DFT results

## clean Si0.5Ge0.5(100)-p(2×2) surface with buckled dimers, one impact of a neutral 50 eV Ar atom, incident along the normal, on a line that passes 0.68 Å from Ge 4.4 Å below the top and 1.25 Å from Si 5.8 Å below the top, slab at 0 K, depths below the host's highest atom, negative above it
r²SCAN molecular dynamics results
remark: one trajectory, not a mean
kinetic energy of the slab (at 536.8 fs): 3.98 eV

## IrH(CO)4* dissociation to Ir(CO)4* + H* on O/Ir(111) with 7.8 O atoms/nm², 1.03 nm² cell
RPBE//rev-vdW-DF2 results
remark: the layer rearranges into a higher form than its reference, and a lower one may exist; an adsorbed state may be short-lived; the reactant is unbound in this method, so this means little
activation barrier from the adsorbed reactant: 0.03 eV

## amorphous Si2N2O terminated with 1.7 NH2, 3.4 OH and 3.4 NH per nm², surface O atom (bonded to Si, and to B of the adsorbate; 1.0 Å below the adsorbate-free surface's top heavy atom) beside intact adsorbed BCl3, coverage 0.85 per nm²
r²SCAN ΔSCF on r²SCAN+rVV10 geometries results
remark: its lab check passed, but had no case like this; one small patch, and a learned potential made the glass; the surface is metastable, as it has a lower form; a bond of the surface opens
core-level O 1s binding energy (from the vacuum level of the adsorbate-free surface, calibrated to one measured line): 535.99 eV
core-level O 1s binding-energy shift (relative to the substrate's own line): -0.36 eV
initial-state part of the O 1s shift (relative to the substrate's own line): -0.64 eV
final-state (screening) part of the O 1s shift (relative to the substrate's own line): 0.28 eV

## a shorted capacitor of polar (Pca21) Hf0.5Zr0.5O2 (001) between B-ended TiB2(0001) electrodes, 8 cation planes thick, ordered alloy, AlB2-type TiB2 strained to fit the film, abrupt single-domain model, polarization counted from cubic fluorite
TASK on r²SCAN+rVV10 geometries results
remark: the same calculation in r2SCAN+rVV10 missed its lab check; includes any change in the interface's bonding
change in the electron barrier on polarization switching (pointing away from the electrode minus toward it): -1.11 eV

## Zn2SnO4 (P4122) doped with Ge on 3.12% of the Zn sites (7.7×10²⁰ cm⁻³), periodic array of neutral dopants, site beside 6 O, at the undoped r2SCAN lattice, site symmetry 2, no spin-orbit coupling
r²SCAN results
remark: not checked against measurements; another form is close in energy, and other methods may prefer it
Fermi level above the conduction band edge (undoped host with as many electrons in jellium): 1.388 eV

## hydroxylated α-Al2O3(0001), with 15.3 bridging OH per nm², reaction O-ZnEt* + H2O → O-Zn(OH)* + C2H6 (co-reactant's ligand exchange; following O-H* + ZnEt2 → O-ZnEt* + C2H6; the grafted Zn is bonded to one O and two OH of the surface), 1.37 nm² cell
rev-vdW-DF2//r²SCAN+rVV10 results
remark: r2SCAN+rVV10 missed its lab check on barriers; the reference surface relaxed to a lower form
activation barrier (from the adsorbed state): 1.42 eV
transition-state energy (relative to the separated reactants): 0.79 eV
reverse barrier (from the adsorbed products): 1.56 eV

## amorphous In-Ga-O with In:Ga = 1:5, O atom (bonded to 3 Ga; 3.10 Å from the defect) at an O vacancy holding one H (charge -1; as H on metal; the missing O was bonded to 3 Ga; nearest metals Ga at 1.6 Å, Ga at 1.8 Å, Ga at 2.5 Å, Ga at 3.4 Å and Ga at 3.6 Å)
LAK on r²SCAN geometries results
remark: such values missed their lab check; a learned potential made the glass; metals trap two of the electrons, and in HSE06 such forms are almost never as stable as charge +1
quadrupole coupling C_Q of ¹⁷O: 5.72 MHz

## yttrium adatom on platinum (100)
GGA-PBEsol results
remark: the same calculation in r2SCAN+rVV10 missed its lab check on metal adatoms
adsorption energy from the free atom (negative if bound): -8.356 eV

## hexagonal GaN, beryllium interstitial next to zinc on the gallium site, charge +1, atom: Zn with 4 N at 1.91 to 2.16 Å and 1 Be at 2.23 Å, part of the defect
r²SCAN results
Bader charge of Zn (ground state): 1.05 e

## TiTaN2 (I41/amd), Pd on N's site, an ordered alloy
PBEsol on r²SCAN geometries results
remark: not checked against measurements
solution energy (against bulk Pd and N2): 6.10 eV

## W(110)/m-HfO2(010)/W(110) MIM structure with 5.6 added oxygen atoms per nm², O atom (bonded to 3 W at 2.01 to 2.19 Å; 3.2 Å from the defect's centre; 1.1 Å outside the electrode's outer plane) at La on Hf's site (2.7 Å into the monoclinic HfO2(010) from the electrode's outer plane) in a stack
PBEsol ΔSCF on r²SCAN geometries results
remark: atoms' shifts narrowly missed their lab check; one small model of the interface; includes a wider rearrangement of the stack; atoms move off their sites; the oxide's binding energies are probably too high
core-level O 1s binding energy (from the Fermi level, calibrated to one measured line): 530.84 eV

## a free-standing (001) film of 6 cation layers cut from polar orthorhombic (Pca21) Hf0.5Zr0.5O2, polar axis c, Hf and Zr in alternate planes, 1×2 cell, with 2 × (OH⁻ added on the positive face and H⁺ added on the negative face), doped with 2 La for Hf and 1 O vacancy per 53 Å² cell, dopants in the outermost cation layer at the polarization's positive face
r²SCAN+rVV10 results
remark: this method missed its lab check; includes a lasting rearrangement of the host; includes a rearrangement of a face with the dopants in the middle
segregation energy from the film's middle (negative if favorable): -0.975 eV per La